Calculated properties

crystal & space group & system & theory & remark & result \\
\hline
tetragonal YGe2TaO8 & I-4m2 & lanthanum at the yttrium position (LaY), 1 out of 4 & DFT-HSE06 & - & theoretical largest energy gap near the Fermi level 5.072 eV; theoretical HOMO-LUMO gap 5.072 eV \\
K2NaNbO4 & I-4 & Rb substituting for K (site 2 of 2), 1 in 10 & DFT-PBEsol & - & substitution energy -0.1 eV \\
cubic CrAl12 & Im-3 & - & DFT-HSE06 & - & theoretical E_gap 0.0 eV \\
thenardite-type Cd2SiO4 & - & (001) surface plane, 14.8 Å slab & DFT-HSE06 & - & surface formation energy 0.8 J m-2 \\
tetragonal Sc6ZnGeN8 & P-42m & - & DFT-HSE06 & - & theoretical largest energy gap near the Fermi level 2.936 eV; theoretical HOMO-LUMO gap 2.936 eV \\
monoclinic Sr2GeO4 & P21/c & iron at the germanium position (FeGe), 1 out of 4 & DFT-PBEsol & - & theoretical HOMO-LUMO gap 0.484 eV \\
triclinic Au5GaSn4 & P1 & - & DFT-HSE06 & - & DOS within ~0.4 eV of EF 0.346 states/eV per atom \\
ilmenite-type LiNbO3 & - & aluminum at the lithium position (AlLi), 1 out of 8 & DFT-PBEsol & - & cell spin magnetic moment 2 Bohr magnetons; largest on-site spin moment 0.142 Bohr magnetons \\
VWRu & - & (100) slab, ca. 8 Å thick, outermost ruthenium exchanged for nickel & DFT (LDA) & - & DOS within ~0.2 eV of EF 1.033 states/eV per atom \\
Hf2S3Se & P3m1 & neutral H interstitial, 24-atom cell & HSE06+D3(BJ) & - & theoretical HOMO-LUMO gap 0.000 eV \\
ZnSiO3 & Ibam & Pb substituting for Zn, 1 in 8 & CAM-B3LYP+SOC & - & theoretical largest energy gap near the Fermi level 7.728 eV; theoretical HOMO-LUMO gap 7.728 eV \\
tetragonal Ir3CuZn4 & I4/mmm & (100) surface plane, 6.3 Å slab & SG4 & doubtful & DOS within ~0.2 eV of EF 0.563 states/eV per atom \\
WAl5 & P6322 & Mo substituting for Al (site 3 of 3), 1 in 30 & DFT-r2SCAN & - & lattice constant a 4.870 angstrom; lattice parameter c 8.857 angstrom; ⟨d⟩ from the doped site to its 12 NNs 2.773 angstrom; ΔV_atom/V_atom 0.120 % \\
orthorhombic Hg3STe2 & Cmc21 & (100) surface plane, 20.0 Å slab & HSE03 & doubtful: it includes the strain energy of another functional's geometry & surface formation energy 0.1 J m-2 \\
Ag3Te & Pm-3m & Pb substituting for Ag, 1 in 24 & DFT-r2SCAN & - & lattice constant a 4.370 angstrom; ⟨d⟩ from the doped site to its 12 NNs 3.269 angstrom; ΔV_atom/V_atom 3.797 % \\
rhombohedral HfZrVS6 & R3 & 2D sheet, 2-layer-thick film & r2SCAN+D3(BJ) & - & DOS within ~0.2 eV of EF 0.356 states/eV per atom; spin polarization near the Fermi level 99.07 %; largest on-site spin moment 1.164 Bohr magnetons \\
tetragonal ZrBi & P4/nmm & - & SG4 & - & bulk modulus K 85 GPa \\
ScAgTe2 & P2/m & - & DFT-HSE06 & - & lattice constant a 7.335 angstrom; unit-cell edge length b 4.266 angstrom; lattice parameter c 7.481 angstrom; ρ_calc 5.789 g/cc; avg. NN distance rNN 2.822 angstrom; ∠(a, c) of the conventional cell 90.41 degrees \\
tetragonal MgVCo2 & P4/mmm & (110) surface plane, 4.0 Å slab & DFT-PBEsol & - & surface formation energy 2.0 J m-2 \\
trigonal LiZrMn2Se6 & P-3m1 & neutral zirconium self-interstitial (Zr(i)), relative to the pure elements, supercell of 30 atoms & DFT-PBEsol & doubtful: it includes the strain energy of another functional's geometry & formation enthalpy -2.5 eV \\
monoclinic Ba5TaN4F2 & Cm & phosphorus at the nitrogen position (PN) (4-fold site), 1 out of 12 & DFT-PBEsol & doubtful: it relaxed to a cell whose proportions differ from the given one's by over 8% & substitution energy 0.4 eV \\
monoclinic Sr2Pd4As3 & C2 & neutral vacancy on the arsenic sublattice (VAs) (4-fold site), supercell size: 36 atoms & DFT-PBEsol & - & DOS within ~0.4 eV of EF 0.498 states/eV per atom \\
orthorhombic SnGe2SiO8 & Cmmm & neutral vacancy on the oxygen sublattice (VO) (next to 2 Ge and 1 Sn), relative to the pure elements, supercell of 24 atoms & BLYP+D3 & doubtful: it includes the strain energy of another functional's geometry & formation enthalpy 3.5 eV \\
K3DyV2O8 & P-3m1 & - & LDA+U+SOC & not the ground state; doubtful & largest on-site spin moment 4.839 Bohr magnetons; maximum on-site orbital magnetic moment (absolute value) 3.447 Bohr magnetons \\